Calculated properties

[PET-OMat-S+D3(BJ) (machine-learned potential)] In₆Se₅S (space group Cm, #8), two-dimensional structure, 1 monolayer: energy of formation = -0.4 eV per atom
[SCAN] K₂Ag₂TiTe₄ (space group P4₂/mcm, #132) (remark: doubtful: it includes the strain energy of another functional's geometry): energy of formation = -0.8 eV per atom
[MACE-MPA-0 (machine-learned potential)] ordered Na₀.₅Li₀.₅YSe₂ (space group C2/m, #12): energy of formation = -1.7 eV per atom
[PBE] arsenopyrite iron arsenide sulfide (remark: doubtful: it includes the strain energy of another functional's geometry): energy of formation = -0.4 eV per atom